Calculated properties

When a copper-on-hafnium substitution (Cu_{Hf}) in tetragonal hafnium orthosilicate [No. 141] (charge +1, spin 2, about C1 symmetry, nucleus: Cu with 5 O at 1.93 to 2.06 Å, part of the defect and with the most spin) is calculated with r²SCAN on HSE06 geometries (remark: transition-metal guests' couplings missed their lab check; a lower, rearranged state exists; the orbital term is left out, and may be large), the ⁶³Cu anisotropic hyperfine constant b (A∥ = a + 2b) is 6.45 MHz.
When a complex of a copper interstitial and a carbon-on-oxygen substitution (Cuᵢ–C_{O}) in monoclinic hafnia [No. 14] (charge 0, spin 1/2, on the O site with 4 Hf at a mean 2.20 Å, about C1 symmetry, nucleus: Cu with 1 C at 1.87 Å, 2 O at 1.91 to 1.98 Å and 3 Hf at 2.59 to 2.72 Å, part of the defect, 1.87 Å from the atom with the most spin) is calculated with r²SCAN on HSE06 geometries (remark: transition-metal guests' couplings missed their lab check; the orbital term is left out, and may be large), the ⁶³Cu anisotropic hyperfine constant b (A∥ = a + 2b) is -46.5 MHz.
We ran PBEsol on HSE06 geometries on Cu on Zn's site next to N on O's site in wurtzite ZnO [P63mc] (charge +3, spin 1/2, about Cs symmetry, nucleus: Cu with 2 O at 1.81 Å and 1 N at 1.88 Å, part of the defect, 1.88 Å from the atom with the most spin) (remark: transition-metal guests' couplings missed their lab check; may be spin-contaminated; the orbital term is left out, and may be large) and found that its ⁶³Cu anisotropic hyperfine constant b (A∥ = a + 2b) is -0.19 MHz.